## BaMg2AgSi in I4mm, (100) facet, 4.5 Å thin film
r²SCAN+SOC results
γ_surf: 0.8 J/m2

## BaAu2SiSe4 in I222, (001) facet, 8.2 Å thin film
TM results
remark: doubtful: it includes the strain energy of another functional's geometry
γ_surf: 0.4 J/m2

## Hf3Mo2Pd in Cmmm, (010) facet, 13.7 Å thin film
r²SCAN+SOC results
remark: doubtful: it includes the strain energy of another functional's geometry
γ_surf: 2.6 J/m2

## Zr2BN in Cmcm, (001) facet, 4.8 Å thin film
r2SCAN results
γ_surf: 2.6 J/m2

## Ba5Ag in P4/mmm, (101) facet, 8.1 Å thin film
PBEsol results
γ_surf: 0.4 J/m2

## Mg4RhNi in I422, (100) facet, 12.4 Å thin film
MACE-MPA-0 (machine-learned potential) results
γ_surf: 1.2 J/m2

## IrB3 in P-6m2, (11-20) surface, 8.7 Å film
PBEsol results
γ_surf: 2.2 J/m2

## CaNi4Sn6 in I-42m, (001) surface, 4.7 Å film
r2SCAN results
γ_surf: 0.8 J/m2

## MgAg2SiSSe3 in Cm, (010) facet, 12.2 Å thin film
r²SCAN+SOC results
remark: doubtful: it includes the strain energy of another functional's geometry
γ_surf: 0.5 J/m2

## Ba2ZnBi2 in Cmc2_1, (100) facet, 7.3 Å thin film
HSE06 results
remark: doubtful: it includes the strain energy of another functional's geometry
γ_surf: 0.5 J/m2

## V3Cr5 in P4/mmm, (110) facet, 10.1 Å thin film
MS-B86bl results
remark: doubtful: it includes the strain energy of another functional's geometry
γ_surf: 3.3 J/m2

## NiBi4 in P4/nbm, (100) surface, 13.0 Å film
HSE06 results
remark: doubtful: it includes the strain energy of another functional's geometry
γ_surf: 0.3 J/m2

## Fe2Al in P-3m1, (0001) facet, 5.1 Å thin film
HSE06 results
remark: doubtful: it includes the strain energy of another functional's geometry
γ_surf: 2.6 J/m2

## TaAlB in Cmcm, (001) facet, 4.6 Å thin film
PBEsol results
γ_surf: 2.7 J/m2

## Sc2As in P4/nmm, (101) facet, 13.9 Å thin film
HSE06 results
remark: doubtful: it includes the strain energy of another functional's geometry
γ_surf: 1.6 J/m2

## Ba5Ga2Bi5 in C2/m, (110) surface, 4.5 Å film
PET-OMAD-S (machine-learned potential) results
γ_surf: 0.5 J/m2

## TiFeCuAl in F-43m, (110) facet, 4.1 Å thin film
PBEsol results
γ_surf: 2.0 J/m2

## ScIn3GaN5 in Imm2, (100) facet, 5.2 Å thin film
r²SCAN+D3(BJ)-ATM results
remark: doubtful: the cells may differ in a second way, such as a distortion that only some of them made, so their differences needn't come from the stated change
γ_surf: 1.8 J/m2

## PdZn3 in I4/mmm, (100) surface, 7.4 Å film
r2SCAN results
γ_surf: 1.4 J/m2

## matlockite-type BaFI in P4/nmm, (100) facet, 6.9 Å thin film
BLYP results
remark: doubtful: it includes the strain energy of another functional's geometry
γ_surf: 0.2 J/m2

## Ca2SnTe3 in Immm, (010) facet, 9.5 Å thin film
LDA results
remark: doubtful: it includes the strain energy of another functional's geometry
γ_surf: 0.4 J/m2

## Ca3Mg2In3 in Immm, (010) facet, 7.4 Å thin film
LDA results
remark: doubtful: it includes the strain energy of another functional's geometry
γ_surf: 0.9 J/m2

## Ag3Cu2 in P4mm, (110) facet, 4.0 Å thin film
HSE06 results
remark: doubtful: it includes the strain energy of another functional's geometry
γ_surf: 1.0 J/m2

## Cs2SnCl3Br in I4mm, (100) surface, 5.5 Å film
PBEsol+D3 results
remark: doubtful: it includes the strain energy of another functional's geometry
γ_surf: 0.2 J/m2